Calculated properties

Formula	Space group	Method	Remark	Result
ScAlSi	Cmcm, no. 63	DFT (r2SCAN)	-	formation energy -0.61 eV/atom
hexagonal PrBr3 (10-11) grown on cubic Ge (100)	-	r2SCAN+rVV10 with HSE06 band edges	4f levels left out	valence offset (film less substrate) -2.91 eV; conduction offset (film less substrate) 0.731 eV
P42/mnm FeGa3(001) on F-43m InP(100)	-	r2SCAN+rVV10	-	shortest distance across 2.22 Å
P4/mbm Ta3B2(111) on Pnma BeAl2O4(100)	-	r2SCAN+rVV10 with HSE06 band edges	this method failed a lab check: a barrier's change between two metals on one substrate	electron barrier 4.06 eV; hole barrier 4.35 eV
cubic TiN (100) covered by hexagonal CrSb (0001), lattice match 2	-	r2SCAN+rVV10	-	work of separation 1.57 J/m²; shortest distance across 2.06 Å; contact potential 0.650 eV
tetragonal MgAs4 (101) covered by hexagonal SrCuAs (10-12)	-	r2SCAN+rVV10	-	work of separation 1.13 J/m²; shortest distance across 2.33 Å; interface dipole -1.13 eV
hexagonal Co (10-10)/tetragonal AlInAs2 (100) [zincblende (110)], lattice match 2	-	r2SCAN+rVV10 with HSE06 band edges	this method failed a lab check: a barrier's change between two metals on one substrate	electron barrier 0.521 eV; hole barrier 0.877 eV
ML MoSi2N4 contacted by TiS2	-	r2SCAN+rVV10 with HSE06 band edges	this method failed a lab check: a barrier's change between two contacts, against spectra	electron barrier 1.94 eV; hole barrier 0.439 eV
monoclinic V2Se9 (110) covered by trigonal Ta2C (0001)	-	r2SCAN+rVV10	this method failed a lab check: work of separation	work of separation 3.20 J/m²
tetragonal PbTiO3 (210) covered by rhombohedral RbDyS2 (10-14)	-	r2SCAN+rVV10	-	shortest distance across 2.24 Å; interface dipole -0.603 eV
Pnnm RuSb2(101) on Pn-3m Ag2O(100)	-	r2SCAN+rVV10	-	work of separation 1.71 J/m²; shortest distance across 2.04 Å; interface dipole -0.722 eV
TiSi2 (001) (Cmcm) covered by tetragonal Ta2Si (211)	-	r2SCAN+rVV10	-	work of separation 3.49 J/m²; shortest distance across 2.27 Å; contact potential -0.113 eV
Mo3Si/InGaAs2 (001)	-	DFT (r2SCAN)	-	interface energy 1.19 J/m²
two-layer NbTe4I slab	-	r2SCAN+rVV10	-	normal stiffness 40.4 GPa/nm; shear stiffness 10.8 GPa/nm; gap between the layers' outermost nuclei 2.32 Å
Fd-3m Si(100) on Fd-3m La2Sn2O7(100)	-	r2SCAN+rVV10	-	shortest distance across 1.65 Å
orthorhombic Ta3N5 (023) covered by orthorhombic DyCl3 (001)	-	r2SCAN+rVV10	-	work of separation 0.583 J/m²; shortest distance across 2.36 Å; interface dipole 0.810 eV